| compound | case | theory | remark | result |
|---|---|---|---|---|
| clean (100) facet of the cubic polymorph of TaN (distorted structure) | surface Ta atom (bonded to H and 5 N; 0.7 Å below the adsorbate-free surface's top heavy atom; one of 2 alike) beside intact adsorbed B2H6, at a coverage of 0.65/nm² | PBEsol ΔSCF on r2SCAN+rVV10 geometries | its lab check passed, but had no case like this; the thin slab distorts; the surface is metastable, as it has a lower form; the slab is probably too thin, so it may be 0.4 eV off; at best metastable, as a reacted form is lower | Ta 4f7/2 relative binding energy (substrate line set to zero) -0.20 eV |
| fluorinated m-HfO2(-111) slab with 18.3 F atoms per nm² of surface | Ta atom (bonded to 5 N) of intact adsorbed Ta(NMe2)5, at a coverage of 0.76/nm² | r2SCAN ΔSCF on r2SCAN+rVV10 geometries | not checked against measurements; the surface is metastable, as it has a lower form; a bond of the surface opens; less sure for a transition metal in a compound | Ta 4f7/2 XPS shift relative to Ta bonded to 5 N in pentakis(dimethylamido)tantalum vapor 3.48 eV; initial-state part of the Ta 4f7/2 shift (relative to Ta bonded to 5 N in gaseous Ta(NMe2)5) 4.14 eV; final-state (screening) part of the Ta 4f7/2 shift (relative to Ta bonded to 5 N in gaseous Ta(NMe2)5) -0.66 eV |
| pristine (001) facet of C54-type TiSi2 | Ta atom (bonded to 5 N) of intact adsorbed Ta(NMe2)5, at a coverage of 0.64/nm² | r2SCAN ΔSCF on r2SCAN+rVV10 geometries | not checked against measurements; the thin slab distorts; the surface is metastable, as it has a lower form; at best metastable, as a reacted form is lower; a charge-transfer final state, so the main line may lie higher; less sure for a transition metal in a compound | core-level Ta 4f7/2 binding-energy shift (relative to Ta bonded to 5 N in gaseous Ta(NMe2)5, after adding the adsorbate-free surface's work function) -0.63 eV; final-state (screening) part of the Ta 4f7/2 shift (relative to Ta bonded to 5 N in gaseous Ta(NMe2)5, after adding the adsorbate-free surface's work function) -1.71 eV |
| non-crystalline Ta2O5 carrying 4.7 OH per nm² of surface | surface Ta atom (bonded to 5 O, and to N of the adsorbate; 3.7 Å below the adsorbate-free surface's top heavy atom) beside intact adsorbed SiMe3(NMe2), at a coverage of 0.79/nm² | HSE06 ΔSCF on r2SCAN+rVV10 geometries | its lab check passed, but had no case like this; one small patch, and a learned potential made the glass; the surface is metastable, as it has a lower form; at best metastable, as a reacted form is lower; less sure for a transition metal in a compound | Ta 4f7/2 relative binding energy (substrate line set to zero) -0.31 eV |
| hydroxylated α-Al2O3(0001) termination with 15.3 μ-OH/nm² | Ta atom (in C12H29N3Ta; bonded to 3 N, and to 3 O of the surface) of the adsorbed product of the step O-H* + Ta(NtBu)(NEt2)3 → O-Ta(NtBu)(NEt2)2* + HNEt2, at a coverage of 0.73/nm² | PBEsol ΔSCF on r2SCAN+rVV10 geometries | not checked against measurements; the product may have lower forms; less sure for a transition metal in a compound | core-level Ta 4f7/2 binding-energy shift (relative to Ta bonded to 4 N in gaseous Ta(NtBu)(NEt2)3) -0.60 eV |